Computed values

At the AFQMC on cohesion (with the RPA's size correction) level, Sr2Zn3As2O2 (I4/mmm) shows an AFQMC cohesive energy of 3.54 eV atom⁻¹ and a correlation share of E_coh of 43 %.

According to AFQMC on cohesion (with the RPA's size correction), Rb2SiCl6 (Fm-3m) has an AFQMC cohesive energy of 3.448 eV atom⁻¹ and a correlation share of E_coh of 34 %.

At the AFQMC on cohesion (with the RPA's size correction) level, SrBe2N2 (I4/mcm) shows an AFQMC cohesive energy of 4.906 eV atom⁻¹ and a correlation share of E_coh of 34 %.

At the AFQMC on cohesion (with the RPA's size correction) level, Sr3SiS4 (Pmmm) shows an AFQMC cohesive energy of 4.47 eV atom⁻¹ and a correlation share of E_coh of 35 %.